First-principles data

Formula & Space group & System & Theory & Result & experiment \\
\hline
Hf2VRh & P4/mmm & - & GGA-PBEsol & a-axis lattice constant 3.205 Å; lattice parameter c 6.548 Å; mass density 12.61 g/cm^3; ⟨d_NN⟩ 2.793 Å; shortest interatomic distance 2.791 Å & - \\
Ga4AlN4P & R3m & - & GGA-PBEsol & a-axis lattice constant 3.269 Å; lattice parameter c 41.22 Å & - \\
FeNi6 & R-3m & Mn substituting for Ni (site 1 of 3), 4.17% Mn & GGA-PBE & a-axis lattice constant 2.499 Å; lattice parameter c 43.06 Å; mean dopant-site bond length (CN = 12) 2.526 Å; relative variation of the volume per atom 0.740 % & - \\
Sr3ZrTi2O9 & P-3m1 & - & DFT-LDA & a-axis lattice constant 5.567 Å; lattice parameter c 6.840 Å & - \\
Sn2Si3C4Ge & Cm & B substituting for C (site 3 of 4), 1 in 12 & r²SCAN & a-axis lattice constant 5.931 Å; b 3.424 Å; lattice parameter c 14.54 Å; mean dopant-site bond length (CN = 4) 2.116 Å; relative variation of the volume per atom 0.946 % & - \\
TaMo2N3 & Pmm2 & - & GGA-PBE & a-axis lattice constant 2.903 Å; b 8.604 Å; lattice parameter c 5.029 Å & - \\
Hf4CN3 & I4/mmm & - & r²SCAN & a-axis lattice constant 4.537 Å; lattice parameter c 9.112 Å & - \\
B3N2As & C2/m & - & GGA-PBE & a-axis lattice constant 12.81 Å; b 2.585 Å; lattice parameter c 8.756 Å; mass density 3.665 g/cm^3; ⟨d_NN⟩ 1.576 Å; β (conventional cell) 122.2 degrees & - \\
ZrO2 & Pnma & - & GGA-PBEsol & a-axis lattice constant 6.495 Å; b 4.006 Å; lattice parameter c 9.685 Å & - \\
ordered Hf0.5Zr0.5S1.5Se0.5 & P3m1 & P substituting for S (site 1 of 3), 1 in 12 & PBE+D3(BJ) & a-axis lattice constant 3.644 Å; lattice parameter c 11.50 Å; mean dopant-site bond length (CN = 3) 2.575 Å; relative variation of the volume per atom -1.321 % & - \\
Ti4GaAl3 & Cmmm & - & GGA-PBEsol & a-axis lattice constant 5.571 Å; b 11.14 Å; lattice parameter c 4.015 Å & - \\
Sb4S3Te3 & P1 & Cl substituting for Te (site 3 of 3), 1 in 9 & PBE+D3(BJ) & a-axis lattice constant 4.112 Å; b 7.086 Å; lattice parameter c 9.782 Å; mean dopant-site bond length (CN = 3) 2.929 Å; relative variation of the volume per atom 0.435 % & - \\
NaI & F-43m & - & GGA-PBE & a-axis lattice constant 7.157 Å; mass density 2.715 g/cm^3; ⟨d_NN⟩ 3.099 Å; Na–neighbour distance averaged over the 4 closest atoms 3.099 Å & NaI (Fm-3m): density 3.67 g/cm³ (undoped) \\
Pb4SSe3 & R-3m & - & GGA-PBEsol & a-axis lattice constant 4.279 Å; lattice parameter c 41.93 Å & - \\
ZrIr3 & - & slab cut parallel to the (111) plane, about 9 Å thick & GGA-PBE & a-axis lattice constant 5.625 Å; ⟨d_NN⟩ 2.748 Å; vertical height h between the lowest and highest atoms 6.857 Å & - \\
2H delafossite AgAlO2 & - & Si substituting for Al, 1 in 8 & GGA-PBEsol & a-axis lattice constant 2.860 Å; lattice parameter c 12.41 Å; mean dopant-site bond length (CN = 6) 1.827 Å; relative variation of the volume per atom 0.384 % & - \\